Relaxed structures from a DFT study of AlI3 adsorbed on Al-terminated γ-TiAl(110) precovered with 17.5 Al per nm²

They can include metastable forms and reference structures, such as a clean host or a free molecule. Learned potentials proposed many of the starting structures, and made any amorphous part.

A slab (Al73I3Ti36), relaxed in rev-vdW-DF2 with the first 48 atoms held:
112
Lattice="12.1905 0 0 -4.0635 11.2331 0 0 0 27.5" pbc="T T F"
Al 0 1.404 6
Al 4.064 1.404 6
Al 8.127 1.404 6
Al 0 4.212 6
Al 4.064 4.212 6
Al 8.127 4.212 6
Al 0 7.021 6
Al 4.064 7.021 6
Al 8.127 7.021 6
Al 0 9.829 6
Al 4.064 9.829 6
Al 8.127 9.829 6
Ti 2.032 0 7.404
Ti 6.095 0 7.404
Ti 10.159 0 7.404
Ti 2.032 2.808 7.404
Ti 6.095 2.808 7.404
Ti 10.159 2.808 7.404
Ti -2.032 5.617 7.404
Ti 2.032 5.617 7.404
Ti 6.095 5.617 7.404
Ti -2.032 8.425 7.404
Ti 2.032 8.425 7.404
Ti 6.095 8.425 7.404
Al 0 1.404 8.808
Al 4.064 1.404 8.808
Al 8.127 1.404 8.808
Al 0 4.212 8.808
Al 4.064 4.212 8.808
Al 8.127 4.212 8.808
Al 0 7.021 8.808
Al 4.064 7.021 8.808
Al 8.127 7.021 8.808
Al 0 9.829 8.808
Al 4.064 9.829 8.808
Al 8.127 9.829 8.808
Ti 2.032 0 10.212
Ti 6.095 0 10.212
Ti 10.159 0 10.212
Ti 2.032 2.808 10.212
Ti 6.095 2.808 10.212
Ti 10.159 2.808 10.212
Ti -2.032 5.617 10.212
Ti 2.032 5.617 10.212
Ti 6.095 5.617 10.212
Ti -2.032 8.425 10.212
Ti 2.032 8.425 10.212
Ti 6.095 8.425 10.212
Al 0.004 1.398 11.631
Al 4.065 1.401 11.625
Al 8.122 1.397 11.63
Al 0 4.205 11.612
Al 4.067 4.206 11.616
Al 8.124 4.205 11.612
Al -0.002 7.026 11.617
Al 4.067 7.033 11.616
Al 8.126 7.029 11.617
Al -0.003 9.833 11.629
Al 4.059 9.833 11.635
Al 8.131 9.832 11.631
Ti 10.159 0.002 13.033
Ti 2.039 2.813 13.019
Ti 6.097 2.807 13.03
Ti 10.153 2.802 13.004
Ti 2.04 5.618 12.969
Ti 6.099 5.62 12.978
Ti 10.15 5.605 12.975
Ti -2.026 8.421 13.031
Ti 2.016 8.428 13.027
Ti 6.099 8.434 13.031
Ti 2.045 0.001 13.059
Ti 2.013 11.228 13.054
Al 0.004 1.41 14.43
Al 4.065 1.415 14.365
Al 8.127 1.399 14.434
Al -0.002 4.211 14.377
Al 4.07 4.238 14.387
Al 8.125 4.213 14.393
Al -0.006 6.999 14.38
Al 4.072 7.034 14.392
Al 8.129 7.01 14.397
Al -0.003 9.823 14.415
Al 4.059 9.835 14.431
Al 8.143 9.83 14.403
Al 10.154 2.782 15.841
Al 2.033 5.641 15.78
Al 10.155 5.573 15.799
Al 6.102 5.664 15.799
Al 2.065 0.008 15.915
Al 6.073 0.037 15.912
Al 2.021 2.856 15.869
Al 6.111 2.875 15.886
Al -2.029 8.375 15.868
Al 2.04 8.425 15.86
Al 6.108 8.45 15.909
Al 6.097 11.227 15.902
Al 4.064 4.353 17.239
Al 0.022 9.717 17.217
Al -0.018 1.419 17.3
Al 8.141 1.42 17.347
Al 4.059 1.574 17.28
Al -0.012 4.195 17.312
Al 8.139 4.217 17.323
Al 0.002 6.911 17.26
Al 8.125 6.973 17.276
Al 4.066 7.066 17.323
Al 4.058 9.852 17.347
Al 8.246 9.822 17.394
Al -0.367 10.036 19.698
I 3.997 1.496 20.016
I -2.986 9.669 20.142
I 0.961 8.859 21.489

A slab (Al73I3Ti36), relaxed in rev-vdW-DF2 with the first 48 atoms held:
112
Lattice="12.1905 0 0 -4.0635 11.2331 0 0 0 27.5" pbc="T T F"
Al 0 1.404 6
Al 4.064 1.404 6
Al 8.127 1.404 6
Al 0 4.212 6
Al 4.064 4.212 6
Al 8.127 4.212 6
Al 0 7.021 6
Al 4.064 7.021 6
Al 8.127 7.021 6
Al 0 9.829 6
Al 4.064 9.829 6
Al 8.127 9.829 6
Ti 2.032 0 7.404
Ti 6.095 0 7.404
Ti 10.159 0 7.404
Ti 2.032 2.808 7.404
Ti 6.095 2.808 7.404
Ti 10.159 2.808 7.404
Ti -2.032 5.617 7.404
Ti 2.032 5.617 7.404
Ti 6.095 5.617 7.404
Ti -2.032 8.425 7.404
Ti 2.032 8.425 7.404
Ti 6.095 8.425 7.404
Al 0 1.404 8.808
Al 4.064 1.404 8.808
Al 8.127 1.404 8.808
Al 0 4.212 8.808
Al 4.064 4.212 8.808
Al 8.127 4.212 8.808
Al 0 7.021 8.808
Al 4.064 7.021 8.808
Al 8.127 7.021 8.808
Al 0 9.829 8.808
Al 4.064 9.829 8.808
Al 8.127 9.829 8.808
Ti 2.032 0 10.212
Ti 6.095 0 10.212
Ti 10.159 0 10.212
Ti 2.032 2.808 10.212
Ti 6.095 2.808 10.212
Ti 10.159 2.808 10.212
Ti -2.032 5.617 10.212
Ti 2.032 5.617 10.212
Ti 6.095 5.617 10.212
Ti -2.032 8.425 10.212
Ti 2.032 8.425 10.212
Ti 6.095 8.425 10.212
Al -0.004 1.411 11.616
Al 4.064 1.412 11.612
Al 8.13 1.411 11.613
Al -0.002 4.215 11.625
Al 4.059 4.218 11.631
Al 8.132 4.22 11.63
Al 0.003 7.017 11.629
Al 4.059 7.017 11.631
Al 8.132 7.016 11.635
Al 0.002 9.823 11.617
Al 4.064 9.821 11.617
Al 8.124 9.817 11.616
Ti 6.104 0.011 12.975
Ti 2.025 2.803 13.019
Ti 6.101 2.814 13.004
Ti 10.157 2.81 13.031
Ti 6.094 5.615 13.034
Ti -2.016 8.422 13.027
Ti 2.026 8.428 13.03
Ti 6.091 8.415 13.031
Ti -2.04 11.231 12.969
Ti 6.091 11.229 12.978
Ti -2.013 5.622 13.055
Ti 2.018 5.615 13.059
Al -0.006 1.379 14.387
Al 4.066 1.405 14.377
Al 8.129 1.404 14.393
Al -0.001 4.201 14.365
Al 4.059 4.206 14.429
Al 8.127 4.217 14.434
Al 0.004 7.027 14.414
Al 4.047 7.019 14.403
Al 8.131 7.015 14.431
Al 4.061 9.839 14.397
Al 8.118 9.815 14.392
Al 0.006 9.851 14.38
Al 6.099 0.043 15.8
Al 6.1 2.835 15.841
Al -2.033 11.209 15.78
Al 6.089 11.186 15.8
Al 10.143 2.741 15.886
Al 2.042 2.76 15.87
Al -2.009 5.579 15.912
Al 1.999 5.609 15.916
Al 6.093 5.622 15.904
Al -2.04 8.424 15.86
Al 6.083 8.399 15.908
Al 2.029 8.474 15.868
Al 0 1.263 17.239
Al -0.023 7.133 17.218
Al 4.075 1.422 17.313
Al 8.115 1.4 17.324
Al 0.003 4.042 17.279
Al 4.082 4.197 17.299
Al 8.113 4.196 17.347
Al 8.132 6.997 17.347
Al 8.125 9.783 17.323
Al -0.002 9.938 17.26
Al 4.067 9.877 17.276
Al 3.944 7.029 17.396
Al 0.362 6.809 19.7
I 0.055 4.117 20.015
I 2.982 7.165 20.142
I -0.964 7.995 21.488

A slab (Al73I3Ti36), relaxed in rev-vdW-DF2 with the first 48 atoms held:
112
Lattice="12.1905 0 0 -4.0635 11.2331 0 0 0 27.5" pbc="T T F"
Al 0 1.404 6
Al 4.064 1.404 6
Al 8.127 1.404 6
Al 0 4.212 6
Al 4.064 4.212 6
Al 8.127 4.212 6
Al 0 7.021 6
Al 4.064 7.021 6
Al 8.127 7.021 6
Al 0 9.829 6
Al 4.064 9.829 6
Al 8.127 9.829 6
Ti 2.032 0 7.404
Ti 6.095 0 7.404
Ti 10.159 0 7.404
Ti 2.032 2.808 7.404
Ti 6.095 2.808 7.404
Ti 10.159 2.808 7.404
Ti -2.032 5.617 7.404
Ti 2.032 5.617 7.404
Ti 6.095 5.617 7.404
Ti -2.032 8.425 7.404
Ti 2.032 8.425 7.404
Ti 6.095 8.425 7.404
Al 0 1.404 8.808
Al 4.064 1.404 8.808
Al 8.127 1.404 8.808
Al 0 4.212 8.808
Al 4.064 4.212 8.808
Al 8.127 4.212 8.808
Al 0 7.021 8.808
Al 4.064 7.021 8.808
Al 8.127 7.021 8.808
Al 0 9.829 8.808
Al 4.064 9.829 8.808
Al 8.127 9.829 8.808
Ti 2.032 0 10.212
Ti 6.095 0 10.212
Ti 10.159 0 10.212
Ti 2.032 2.808 10.212
Ti 6.095 2.808 10.212
Ti 10.159 2.808 10.212
Ti -2.032 5.617 10.212
Ti 2.032 5.617 10.212
Ti 6.095 5.617 10.212
Ti -2.032 8.425 10.212
Ti 2.032 8.425 10.212
Ti 6.095 8.425 10.212
Al -0.003 1.395 11.612
Al 4.066 1.397 11.617
Al 8.127 1.399 11.612
Al -0.003 4.218 11.617
Al 4.065 4.222 11.617
Al 8.128 4.223 11.616
Al 0.001 7.025 11.629
Al 4.06 7.024 11.631
Al 8.133 7.023 11.636
Al 0.001 9.826 11.625
Al 4.059 9.822 11.632
Al 8.13 9.822 11.629
Ti 6.096 0.003 13.022
Ti 2.027 2.802 12.962
Ti 6.109 2.814 12.978
Ti 10.147 2.802 12.984
Ti -2.019 5.618 13.028
Ti 2.022 5.615 13.031
Ti 6.098 5.625 13.031
Ti 6.097 8.425 13.035
Ti -2.036 11.232 13.027
Ti 6.095 11.227 13.003
Ti -2.013 8.421 13.055
Ti 2.018 8.425 13.058
Al -0.01 1.399 14.386
Al 4.069 1.425 14.377
Al 8.13 1.412 14.393
Al -0.007 4.188 14.384
Al 4.064 4.211 14.382
Al 8.127 4.218 14.404
Al -0.002 7.014 14.415
Al 4.05 7.026 14.398
Al 8.135 7.023 14.437
Al 0 9.839 14.362
Al 4.061 9.839 14.434
Al 8.124 9.822 14.433
Al 2.022 2.802 15.767
Al 10.147 2.778 15.818
Al 6.114 2.871 15.8
Al 6.097 11.222 15.844
Al 2.011 0.017 15.883
Al 6.108 0.08 15.869
Al 2.028 5.606 15.866
Al 10.152 5.565 15.865
Al 6.094 5.655 15.907
Al -2.011 8.417 15.912
Al 6.093 8.431 15.906
Al 1.998 8.463 15.914
Al 4.06 1.527 17.229
Al -0.029 6.9 17.22
Al -0.013 1.373 17.322
Al 8.132 1.438 17.325
Al 0.002 4.094 17.262
Al 4.069 4.224 17.256
Al 8.129 4.209 17.339
Al 8.109 9.818 17.349
Al 4.081 9.882 17.303
Al 0.006 9.985 17.273
Al 8.137 7.013 17.353
Al 3.948 7.058 17.39
Al 0.37 7.229 19.7
I 0.048 9.922 20.01
I 2.996 6.893 20.139
I -0.942 6.048 21.5

A slab (Al73I3Ti36), relaxed in rev-vdW-DF2 with the first 48 atoms held:
112
Lattice="12.1905 0 0 -4.0635 11.2331 0 0 0 27.5" pbc="T T F"
Al 0 1.404 6
Al 4.064 1.404 6
Al 8.127 1.404 6
Al 0 4.212 6
Al 4.064 4.212 6
Al 8.127 4.212 6
Al 0 7.021 6
Al 4.064 7.021 6
Al 8.127 7.021 6
Al 0 9.829 6
Al 4.064 9.829 6
Al 8.127 9.829 6
Ti 2.032 0 7.404
Ti 6.095 0 7.404
Ti 10.159 0 7.404
Ti 2.032 2.808 7.404
Ti 6.095 2.808 7.404
Ti 10.159 2.808 7.404
Ti -2.032 5.617 7.404
Ti 2.032 5.617 7.404
Ti 6.095 5.617 7.404
Ti -2.032 8.425 7.404
Ti 2.032 8.425 7.404
Ti 6.095 8.425 7.404
Al 0 1.404 8.808
Al 4.064 1.404 8.808
Al 8.127 1.404 8.808
Al 0 4.212 8.808
Al 4.064 4.212 8.808
Al 8.127 4.212 8.808
Al 0 7.021 8.808
Al 4.064 7.021 8.808
Al 8.127 7.021 8.808
Al 0 9.829 8.808
Al 4.064 9.829 8.808
Al 8.127 9.829 8.808
Ti 2.032 0 10.212
Ti 6.095 0 10.212
Ti 10.159 0 10.212
Ti 2.032 2.808 10.212
Ti 6.095 2.808 10.212
Ti 10.159 2.808 10.212
Ti -2.032 5.617 10.212
Ti 2.032 5.617 10.212
Ti 6.095 5.617 10.212
Ti -2.032 8.425 10.212
Ti 2.032 8.425 10.212
Ti 6.095 8.425 10.212
Al 0 1.405 11.623
Al 4.064 1.405 11.622
Al 8.127 1.407 11.622
Al 0.003 4.212 11.625
Al 4.062 4.212 11.62
Al 8.122 4.213 11.627
Al -0.001 7.02 11.623
Al 4.065 7.021 11.622
Al 8.126 7.017 11.622
Al 0.001 9.829 11.62
Al 4.066 9.828 11.619
Al 8.128 9.83 11.616
Ti 10.157 0.002 13.001
Ti 2.037 2.8 13.029
Ti 6.084 2.806 13.031
Ti 10.155 2.809 13.012
Ti 2.036 5.622 13.026
Ti 6.084 5.621 13.033
Ti 10.155 5.616 13.013
Ti -2.035 8.423 13.002
Ti 2.03 8.431 13.008
Ti 6.107 8.429 13.015
Ti -2.035 11.227 13.013
Ti 2.043 11.23 13.01
Al -0.006 1.398 14.412
Al 4.069 1.391 14.363
Al 8.138 1.41 14.411
Al 0.011 4.21 14.408
Al 4.055 4.213 14.372
Al 8.122 4.215 14.42
Al -0.005 7.023 14.407
Al 4.066 7.035 14.364
Al 8.139 7.02 14.417
Al 0.001 9.82 14.417
Al 4.074 9.836 14.415
Al 8.132 9.832 14.411
Al 10.164 0.034 15.843
Al -2.035 8.393 15.843
Al 2.029 2.758 15.873
Al 6.096 2.797 15.859
Al 10.163 2.828 15.871
Al 2.025 5.628 15.864
Al 10.158 5.6 15.872
Al 6.096 5.662 15.864
Al 2.028 8.438 15.87
Al 6.128 8.484 15.86
Al -2.043 11.181 15.87
Al 2.059 11.209 15.852
Al 4.05 4.214 17.068
Al -0.017 1.387 17.317
Al 8.141 1.437 17.334
Al 8.132 4.226 17.335
Al -0.019 7.001 17.308
Al 8.14 7.026 17.341
Al -0.008 9.771 17.313
Al 8.134 9.826 17.343
Al 4.08 9.894 17.315
Al 4.141 1.284 17.355
Al 0.062 4.197 17.384
Al 4.147 7.145 17.358
Al 3.705 4.215 19.529
I 4.829 1.894 20.212
I 4.823 6.54 20.215
I 1.275 4.208 20.41

A slab (Al73I3Ti36), relaxed in rev-vdW-DF2 with the first 48 atoms held:
112
Lattice="12.1905 0 0 -4.0635 11.2331 0 0 0 27.5" pbc="T T F"
Al 0 1.404 6
Al 4.064 1.404 6
Al 8.127 1.404 6
Al 0 4.212 6
Al 4.064 4.212 6
Al 8.127 4.212 6
Al 0 7.021 6
Al 4.064 7.021 6
Al 8.127 7.021 6
Al 0 9.829 6
Al 4.064 9.829 6
Al 8.127 9.829 6
Ti 2.032 0 7.404
Ti 6.095 0 7.404
Ti 10.159 0 7.404
Ti 2.032 2.808 7.404
Ti 6.095 2.808 7.404
Ti 10.159 2.808 7.404
Ti -2.032 5.617 7.404
Ti 2.032 5.617 7.404
Ti 6.095 5.617 7.404
Ti -2.032 8.425 7.404
Ti 2.032 8.425 7.404
Ti 6.095 8.425 7.404
Al 0 1.404 8.808
Al 4.064 1.404 8.808
Al 8.127 1.404 8.808
Al 0 4.212 8.808
Al 4.064 4.212 8.808
Al 8.127 4.212 8.808
Al 0 7.021 8.808
Al 4.064 7.021 8.808
Al 8.127 7.021 8.808
Al 0 9.829 8.808
Al 4.064 9.829 8.808
Al 8.127 9.829 8.808
Ti 2.032 0 10.212
Ti 6.095 0 10.212
Ti 10.159 0 10.212
Ti 2.032 2.808 10.212
Ti 6.095 2.808 10.212
Ti 10.159 2.808 10.212
Ti -2.032 5.617 10.212
Ti 2.032 5.617 10.212
Ti 6.095 5.617 10.212
Ti -2.032 8.425 10.212
Ti 2.032 8.425 10.212
Ti 6.095 8.425 10.212
Al 0 1.408 11.616
Al 4.068 1.413 11.617
Al 8.124 1.407 11.617
Al -0.003 4.213 11.619
Al 4.065 4.216 11.628
Al 8.125 4.215 11.626
Al -0.003 7.021 11.618
Al 4.065 7.019 11.629
Al 8.127 7.02 11.626
Al 0 9.828 11.615
Al 4.063 9.82 11.617
Al 8.128 9.827 11.618
Ti 2.046 0.013 12.998
Ti 10.153 0 12.987
Ti 2.031 2.817 13.011
Ti 6.1 2.81 13.029
Ti 10.158 2.807 13.015
Ti -2.03 5.618 13.025
Ti 2.013 5.619 13.017
Ti 6.095 5.618 13.033
Ti -2.03 8.432 13.014
Ti 2.024 8.418 13.01
Ti 6.105 8.425 13.033
Ti 2.028 11.225 12.996
Al -0.001 1.404 14.393
Al 4.081 1.416 14.411
Al 8.119 1.39 14.394
Al 0.002 4.22 14.393
Al 4.069 4.223 14.418
Al 8.137 4.211 14.399
Al -0.001 7.018 14.395
Al 4.066 7.013 14.418
Al 8.14 7.025 14.396
Al 0 9.838 14.403
Al 4.072 9.82 14.403
Al 8.13 9.843 14.39
Al 2.048 0.025 15.829
Al 6.096 0.032 15.824
Al 2.069 2.804 15.847
Al 10.148 2.765 15.842
Al -2.01 5.612 15.848
Al -2.039 8.457 15.844
Al 2.066 8.474 15.845
Al 6.084 11.185 15.806
Al 6.104 2.829 15.906
Al 2.014 5.636 15.852
Al 6.085 5.609 15.921
Al 6.1 8.385 15.907
Al 8.115 1.344 17.265
Al 0.007 1.358 17.302
Al 4.074 1.429 17.342
Al 0.02 4.11 17.252
Al 4.056 4.226 17.35
Al 4.051 7.021 17.348
Al 0.025 7.147 17.257
Al 4.066 9.82 17.335
Al 0.019 9.906 17.312
Al 8.109 9.865 17.256
Al 8.242 4.187 17.381
Al 8.24 7.024 17.375
Al -0.756 5.632 19.436
I 9.59 3.692 19.923
I -2.619 7.559 19.917
I 1.018 5.649 21.234
